DFT results

[MACE-MPA-0 (machine-learned potential)] HgCd2Cl6, neutral Cl vacancy (next to 3 Cd) in a sheet, 27-atom cell, chemical potentials of the pure elements: formation energy = 2.3 eV
[DFT-PBE] Al, (10-10) film, about 7 Å thick, with Ru for the outermost Al: net magnetization = 0.1 μB per atom
[DFT-PBEsol] HfZn2GeO6 (R3): mean electronic dielectric constant ε∞ = 4.681, static refractive index n(0) averaged over directions = 2.164, optical anisotropy Δn (ne − no) = -0.032
[PET-MAD-S 1.6 (machine-learned potential)] GeSi6C6Sn (Cm), neutral C vacancy (site 5 of 6), 42-atom cell, chemical potentials of the pure elements: formation energy = 3.4 eV
[B3LYP] LaYCl6 (P-6): calculated E_gap = 5.9 eV
[PW91] Co4MgCaO8 (Amm2) (remark: doubtful: it includes the strain energy of another functional's geometry): energy of mixing ΔE_mix (reference states: CaCo2O4 and MgCo2O4, both in space group Cmcm) = 7.088 meV atom⁻¹
[SevenNet-l3i5 (machine-learned potential)] Ga2InScO6 (R3), neutral antisite Sc on the In sublattice, 40-atom cell, chemical potentials of the pure elements: formation energy = -4.8 eV
[DFT-PBEsol] scheelite-type rubidium pertechnetate: formation energy = -1.8 eV/atom
[DFT-PBE] Th2S3-type titanium sesquioxide (Pnma), (100) surface, 7.9 Å thick film: specific surface energy = 1.4 J/m2
[optB88-vdW] GeSi2N4 (Pm): calculated maximum bandgap in the neighbourhood of the Fermi energy = 3.568 eV, calculated E_gap (HOMO-LUMO) = 3.568 eV
[r2SCAN+rVV10] TaCoSb (F-43m): calculated E_gap = 0.0 eV
[PET-OMat-S (machine-learned potential)] Al4InP5 (R3m), (11-20) surface, 3.9 Å thick film: specific surface energy = 0.6 J/m2
[HSE06+D3(BJ)] H4CdZnO4 (P2/m): calculated maximum bandgap in the neighbourhood of the Fermi energy = 3.769 eV, calculated E_gap (HOMO-LUMO) = 3.769 eV
[SCAN] marcasite-type ruthenium diarsenide (Pnnm), neutral native As interstitial, 24 atoms per supercell (remark: doubtful): calculated E_gap (HOMO-LUMO) = 0.000 eV
[DFT-PBEsol] Ta4CN (P-3m1), Zr replacing Ta (next to 3 C), sublattice concentration 1/16: lattice constant a = 3.103 Å, unit-cell parameter c = 9.766 Å, ⟨d⟩ from the doped site to its 3 NNs = 2.247 Å, ΔV/V (per-atom volumes) = 1.189 %
[DFT-r2SCAN] V2FeMnLi2O8 (C2/m): highest Γ-point phonon frequency of the simulation cell = 851.5 cm⁻¹, maximum spin magnetic moment on a single atom = 4.046 Bohr magnetons, energy of mixing ΔE_mix (reference states: LiMnVO4 and LiFeVO4, both in space group Cmcm) = -2.727 meV atom⁻¹